Calculated properties

crystal & space group & system & method & remark & result \\
\hline
Ca1 In1 Mg1 Sc1 & F-43m & - & DFT (r2SCAN) & - & wavelength of the reflectance dip 530 nm; reflectance at the local minimum of the reflection spectrum 46 % \\
Mo3 Sc4 & Cmme & - & DFT (r2SCAN) & - & volume per atom 20.2 Å^3/atom \\
Ag4 O4 S1 Te1 & P2$_{1}$3 & - & DFT (r2SCAN) & - & compression modulus 44 GPa \\
Fe1 O6 Os1 Tl1 & P312 & - & r2SCAN+U & - & magnetization 0.34 T; spin polarization of the density of states at the Fermi level -74 % \\
N1 V3 Zn3 & Fd-3m & - & DFT (r2SCAN) & - & DOS(E$_{F}$) 0.65 per eV per atom \\
Ba2IrH5 & I4mm & - & DFT (r2SCAN) & - & G 19.5 GPa; Young's modulus 50.2 GPa; Poisson ratio 0.28; volumetric mass density 5.98 g/cc; bulk modulus B 38.6 GPa; Ranganathan–Ostoja-Starzewski anisotropy index 0.37 \\
Mg2 Se6 Tl2 U1 & C2/m & - & r2SCAN+rVV10 & - & shortest U–Se bond length 2.69 Å; shortest Mg–Se bond length 2.74 Å; shortest Tl–Se bond length 3.21 Å \\
Al1 Ir2 La1 Sc1 & I-4m2 & - & DFT (r2SCAN) & - & interband imaginary permittivity ε″ at 0.5 eV 74; interband imaginary permittivity ε″ at 0.75 eV 47; interband imaginary permittivity ε″ at 1 eV 36; interband imaginary permittivity ε″ at 1.25 eV 23; interband imaginary permittivity ε″ at 1.5 eV 15; interband imaginary permittivity ε″ at 2 eV 18 \\
C$_{13}$H$_{14}$BrNO$_{3}$S & P-1 & - & r2SCAN+rVV10 & - & electron effective mass for density of states calculations 4.1 m₀; electron effective density of states (Nc) at 300 K 2.1e+20 cm^-3; energy difference between the first and second conduction bands 0.04 eV; effective mass of a hole (m*$_{h}$) 6.1 m₀; valence band DOS mass 9.0 m₀; hole effective density of states (Nv) at 300 K 6.8e+20 cm^-3 \\
TiVW & P4/nmm & - & DFT (r2SCAN) & - & volume-normalised absorption cross-section of a small spherical particle in water over 400–700 nm 13 μm²/μm³; volume-normalised absorption cross-section of a small spherical particle in water over 700–1350 nm 4.3 μm²/μm³ \\
GaSbO3 & Pcca & - & DFT (r2SCAN) & - & a-axis electron effective mass 0.36 m₀; m$_{e}$*[010] 0.38 m₀; m$_{e}$* along c 0.43 m₀ \\
pseudobrookite Fe$_{2}$TiO$_{5}$ & - & - & r2SCAN+U & - & max. atomic-sphere spin moment m$_{s}$ 3.90 Bohr magnetons; E(best non-AM order) − E(best AM order) -90 meV per magnetic atom \\
Ga3 Nb12 Si1 & Pmmm & - & DFT (r2SCAN) & - & bare Drude plasma energy 3.56 eV; energy of the lowest-lying plasmon 19.55 eV; solar absorptance of an opaque sample 37 %; luminous transmittance of a 10 nm thick film 18 %; width of the photon-energy range with hyperbolic dispersion 0.00 eV; average interband ε₂ between 800 and 2500 nm 47 \\
C1 Cu1 Na2 O7 P1 & P2$_{1}$/m & - & hybrid DFT (HSE06) & - & calculated smallest direct gap 2.32 eV \\
Au2 Sr5 Zn1 & I4/mcm & - & DFT (r2SCAN) & - & Drude plasma energy ħΩ_p 2.26 eV; rms electron group velocity at E$_{F}$ 3.55 ×10⁵ m/s; ρ$_{0λ}$ product 35.9 ×10⁻¹⁶ Ω m²; min. plasma freq. 2.07 eV; largest principal value of ω$_{p}$ 2.34 eV; ρ$_{0λ}$ along the best axis 33.3 ×10⁻¹⁶ Ω m² \\
Cs3GdV2O8 & P-3m1 & 155Gd Mössbauer spectrum & DFT (r2SCAN) & - & Gd IS (vs. SmPd$_{3}$ source) 0.53 mm/s; Gd Mössbauer quadrupole coupling constant e²qQ 1.18 mm/s; electric field gradient V$_{zz}$ at Gd 2.68 ×10²¹ V/m²; η$_{Q}$(Gd) 0.00 \\
B2 Er5 F9 O6 & C2/c & - & DFT (r2SCAN) & 4f levels left out & calculated band gap E$_{g}$ 6.88 eV \\
In1 Sc2 Se4 & Cmcm & - & DFT (r2SCAN) & - & volume-normalised absorption cross-section of a small spherical particle in water over 400–700 nm 7.4 μm²/μm³; volume-normalised absorption cross-section of a small spherical particle in water over 700–1350 nm 3.2 μm²/μm³ \\
Ni1 Sb4 Sn1 Ti10 & I422 & - & DFT (r2SCAN) & - & calculated band gap E$_{g}$ 0.00 eV \\
Al3 Ge1 Mg2 & R-3m & - & DFT (r2SCAN) & - & DOS(E$_{F}$) 0.41 per eV per atom \\
Ba2 In2 O10 S1 Si3 & Pca2$_{1}$ & - & DFT (r2SCAN) & - & m$_{h}$* along c 15 m₀; m*$_{h}$,b 27 m₀; hole mass along the a-axis 37 m₀ \\
Mg1 O6 V1 Y2 & C2/m & - & r2SCAN+U & - & ⟨μ$_{spin}$(V)⟩ including induced moments 1 Bohr magnetons \\
Ag1 Au3 Sc1 & Cm & - & DFT (r2SCAN) & - & width of the photon-energy range with hyperbolic dispersion 0.00 eV; average interband ε₂ between 800 and 2500 nm 21 \\
C$_{16}$H$_{14}$F$_{6}$N$_{4}$O$_{6}$S$_{2}$Te$_{2}$ & P-1 & - & r2SCAN+rVV10 & - & electric field gradient V$_{zz}$ at Te -79.1 ×10²¹ V/m²; η$_{Q}$(Te) 0.85; electric field gradient V$_{zz}$ at S 2.58 ×10²¹ V/m²; η$_{Q}$(S) 0.51; magnitude of C$_{Q}$(S) 4.32 MHz; highest S NQR frequency 2.25 MHz \\
La1 Li2 Na1 P2 & P-3m1 & - & DFT (r2SCAN) & - & calculated smallest direct gap 1.47 eV \\
Cu2 F9 Rb3 Zn1 & C2 & - & r2SCAN+U & - & volume per atom 13.9 Å^3/atom \\
Al2 C1 O1 Sc6 & Fm-3m & - & DFT (r2SCAN) & - & interband imaginary permittivity ε″ at 3 eV 14; interband imaginary permittivity ε″ at 5 eV 5.3 \\
B5 Y2 & P2$_{1}$/c & - & DFT (r2SCAN) & - & average interband ε₂ between 800 and 2500 nm 27 \\
Ag2 Al1 Mn2 S6 & C2/m & - & DFT (r2SCAN) & - & elastic stiffness constant C$_{44}$ 8.6 GPa; elastic stiffness constant C$_{55}$ 13.3 GPa; elastic stiffness constant C$_{66}$ 46.1 GPa; elastic stiffness constant C$_{15}$ 12.6 GPa; elastic stiffness constant C$_{25}$ 1.9 GPa; elastic stiffness constant C$_{35}$ 19.8 GPa \\
Cu1 Na1 Pu1 Se2 Te1 & P2$_{1}$/m & - & r2SCAN+rVV10 & - & Bader volume averaged over Na sites 10.0 Å3; Bader volume averaged over Cu sites 14.7 Å3; Bader volume averaged over Pu sites 20.3 Å3; Bader volume averaged over Te sites 40.5 Å3; Bader volume averaged over Se sites 34.5 Å3 \\
Ag1 Ru1 Y2 & P4/mmm & - & DFT (r2SCAN) & - & electric field gradient V$_{zz}$ at Y 4.06 ×10²¹ V/m²; η$_{Q}$(Y) 0.66; electric field gradient V$_{zz}$ at Ru -6.59 ×10²¹ V/m²; η$_{Q}$(Ru) 0.00; magnitude of C$_{Q}$(Ru) 73.3 MHz; highest Ru NQR frequency 22.0 MHz \\
P2 Pt1 Sr3 & Pnma & - & hybrid DFT (HSE06) & - & calculated band gap E$_{g}$ 0.57 eV \\